First-principles data

Formula & Space group & Case & Theory & Remark & Result & experiment \\
\hline
cubic VZr & Pm-3m, no. 221 & - & PBEsol & - & cell length a 3.309 Å & - \\
A-type Lu2O3(0001) surface & - & film 11.5 angstroms in thickness & PBEsol & - & ionisation energy 6.51 eV & - \\
cubic KLaTi2O6 & Fm-3m, no. 225 & - & SevenNet-l3i5 (machine-learned potential) & - & mean atomic volume 12.2 A^3/atom & - \\
monoclinic Pt3PdGeSi3 & Pm, no. 6 & +1.5% biaxial strain in the (100) plane, indexed on the ordered cell & LAK & - & electronic density of states near the Fermi level (within about 0.4 eV) 0.254 states/eV per atom & - \\
Ga2Al2GeO8 & C2/m & - & PBEsol & - & transverse sound velocity v_t of the polycrystalline aggregate 4.298 km/s; elastic Debye temperature θ_D 654.2 K & - \\
rhombohedral Sn5Ge3Si2 & R3m, no. 160 & - & r2SCAN & - & cell length a 4.292 Å; lattice parameter c 53.00 Å & - \\
ScAlN2 & P4/mmm & (110) surface, 6.5 Å film & PBE & - & surface energy γ 1.01 J/m^2 & - \\
monoclinic Ag3NbO4 & C2/c, no. 15 & - & PBE & doubtful: it includes the strain energy of another functional's geometry & formation energy per atom -1.19 eV atom⁻¹ & - \\
hexagonal Tl3Br2I(11-20) surface & P-6m2, no. 187 & film 9.1 angstroms in thickness & PBEsol & - & theoretical minimum direct band gap 2.243 eV & - \\
HfWO4 & P4/mmm & - & PBE & - & electronic density of states near the Fermi level (within about 0.4 eV) 0.650 states/eV per atom & - \\
tetragonal SrSbSe2F & P4/nmm, no. 129 & 2D form, 1L & PBEsol+D3(BJ) & doubtful: it includes the strain energy of another functional's geometry & formation energy per atom -1.74 eV atom⁻¹ & - \\
rhombohedral PbCdSSe & R3m, no. 160 & - & MACE-MPA-0+D3(BJ) (machine-learned potential) & - & VRH shear modulus G 23.79 GPa; E_VRH 63.23 GPa; single-crystal elastic constant C11 88.96 GPa; single-crystal elastic constant C12 45.37 GPa; single-crystal elastic constant C13 48.82 GPa; single-crystal elastic constant C33 90.56 GPa & - \\
trigonal BAs & P3m1, no. 156 & 2D form, 2-layer slab & GLLB-SC & - & theoretical E_g 1.18 eV & bulk BAs (zincblende, F-43m): band gap 1.82 eV \\
face-centered cubic Co(111) surface & - & film 4.1 angstroms in thickness & PW91 & doubtful: it includes the strain energy of another functional's geometry & surface energy γ 2.02 J/m^2 & Co (Fm-3m): mean surface energy 1.95 J/m² (solid-vapour, near melting point) \\
Pb8SeTe7 & C2/m & - & PBE & - & theoretical largest energy gap near the Fermi level 0.743 eV; theoretical energy of the lowest unoccupied state relative to the highest occupied state 0.743 eV & - \\
HfTiGe2O8 & Immm & neutral O vacancy (next to 1 Ge, 1 Hf and 1 Ti), 36-atom cell, from the pure elements & PBE & - & energy of formation 4.38 eV & - \\